Formula  Space group  Theory  Theoretical energy band gap [eV]
AsCs<sub>2</sub>I<sub>6</sub>Na  No. 225  DD-RSH-CAM with spin-orbit coupling  2.90